| Formula | Symmetry | Case | Functional | Remark | Result | observed |
|---|---|---|---|---|---|---|
| silver niobate | R-3c, #167 | - | DFT-PBEsol | - | ρ 6.939 g cm⁻³; mean NN distance 2.061 Å; cell length a 5.461 Å; c-axis lattice parameter 13.83 Å; mean distance d$_{avg}$ of the 6 nearest atoms from the Nb site 1.991 Å | AgNbO3 (phase not stated): density = 6.8 g/cm³ (theoretical (X-ray) density) |
| gadolinium niobate | I4$_{1}$/amd, #141 | on the lattice of GdVO4 | DFT (r2SCAN) | - | magnetization M 1.17 μB/atom | - |
| MoBaAsO$_{6}$ | P312, #149 | - | LAK | - | magnetization M 0.11 μB/atom | - |
| GaSc$_{3}$C | P6$_{3}$/mmc, #194 | - | r2SCAN+D3(BJ) | - | cell volume per atom 17.7 A^3/atom | - |
| BiPb$_{2}$Sr | P4/mmm, #123 | +1.6% biaxial strain in the (110) plane | vdW-DF-C09 | doubtful: the differences between the cells may be largely numerical noise or rounding; without LO-TO splitting | top zone-centre optical mode 133 cm-1 | - |
| Mg3BN3 | P4/mmm | - | WC | doubtful: it includes the strain energy of another functional's geometry | formation energy from the elements -1.07 eV/atom | - |
| ZnPt$_{2}$ScLa | I-4m2, #119 | +1.5% biaxial strain in the (001) plane | hybrid DFT (HSE06) | - | theoretical E$_{g}$ 0.00 eV | - |
| cadmium metastannate | R3c, #161 | - | DFT-PBEsol | doubtful | ε(0) 16.3 | - |
| ZnCu$_{2}$Cd$_{3}$O$_{6}$ | C2, #5 | - | vdW-DF2 | - | theoretical E$_{g}$ 0.00 eV | - |
| SnCSi$_{6}$ | Pmm2, #25 | - | WC | - | electronic density of states near the Fermi level (within about 0.4 eV) 0.125 states/eV per atom | - |
| TiRh7 | Fm-3m | +3% biaxial strain in the (001) plane | HSEsol | - | theoretical E$_{g}$ 0.00 eV | - |
| TaRuPtPd | Pmmm | - | DFT-PBEsol | - | formation energy from the elements -0.50 eV/atom | - |
| In3Al2P3As2 | Imm2 | - | DFT (LDA) | - | formation energy from the elements -0.34 eV/atom | - |
| In$_{2}$GeS | R-3m, #166 | - | hybrid DFT (HSE06) | - | frequency of the lowest Γ-point optical mode (negative values denote imaginary frequencies) 76.26 cm-1 | - |
| TlYSSe | P-6m2, #187 | - | N12 | - | hole conductivity effective mass (directional harmonic mean) 0.339 m_e | - |
| Mg2Zn2STe3 | Pmm2 | - | DFT (r2SCAN) | - | electron band mass 0.19 m_e | - |